First-principles data

rev-vdW-DF2 on r2SCAN+rVV10 geometries gives the reaction Si-CH3 + H2S → Si-SH + CH4 of one molecule with one Si-CH3 bond in porous organosilica glass (SiCOH) with Me/Si = 2/3 (simulation cell: Si₂₇C₁₈O₄₅H₅₄) (one bond selected for low E_product, r = 1.84 Å, θ(Si–C–X) = 109°/111°/113°, nearest neighbors of attacked Si: 3 O and 1 C, of leaving C: 3 H and 1 Si) (remark: not checked against measurements; the glass is a bond-switching model) an insertion energy of the intact molecule from the gas phase to a site beside the bond in the empty glass of -0.31 eV.